Calculated properties

MoPBr (P63mc), 2D sheet, layer count 1
functional: DFT-LDA
remark: doubtful: it includes the strain energy of another functional's geometry
E_form: -0.3 eV atom⁻¹

MnFeO3 (R3c)
functional: r2SCAN meta-GGA
remark: not the ground state
E_form: -1.8 eV atom⁻¹

PtTe (R-3m), 2D sheet, layer count 1
functional: PET-OMAD-S (machine-learned potential)
remark: doubtful: it includes the strain energy of another functional's geometry
E_form: -0.2 eV atom⁻¹

Pb3C2Ge (P3m1)
functional: DFT (PBE)
E_form: 1.1 eV atom⁻¹

AlVC2 (P63mc)
functional: DFT (PBEsol)
E_form: 0.2 eV atom⁻¹

FeB-type TiSi (Pnma)
functional: DFT-LDA
E_form: -0.9 eV atom⁻¹
measured: formation enthalpy -159 kJ/mol

Y4Al2SnPbSi4 (P-1)
functional: r2SCAN meta-GGA
remark: doubtful: it includes the strain energy of another functional's geometry
E_form: -0.5 eV atom⁻¹

BiGaTa2Se8 (P2), sheet, 1 layer
functional: PBE+D3(BJ)
E_form: -0.4 eV atom⁻¹

TaMo2 (Fmmm)
functional: r2SCAN meta-GGA
E_form: -0.1 eV atom⁻¹

Sr4H4BrCl3 (I4mm)
functional: DFT (PBE)
E_form: -1.5 eV atom⁻¹

ordered AlP0.25As0.75 (I-42m)
functional: MACE-MPA-0 (machine-learned potential)
E_form: -0.5 eV atom⁻¹

monoclinic BiVO4
functional: r2SCAN meta-GGA
remark: doubtful: it includes the strain energy of another functional's geometry
E_form: -2.0 eV atom⁻¹

Bi2Sb2Se3Te2S (Cm)
functional: PBEsol+D3(BJ)
remark: doubtful: it includes the strain energy of another functional's geometry
E_form: -0.2 eV atom⁻¹

WAl5 (P6322)
functional: DFT-LDA
remark: doubtful: it includes the strain energy of another functional's geometry
E_form: -0.2 eV atom⁻¹

SnGeSSe (P21/m), 2D sheet, layer count 1
functional: DFT-LDA
remark: doubtful: it includes the strain energy of another functional's geometry
E_form: -0.3 eV atom⁻¹

Na2ZrSe3 (P-1)
functional: DFT (PBE)
remark: doubtful: it includes the strain energy of another functional's geometry
E_form: -1.2 eV atom⁻¹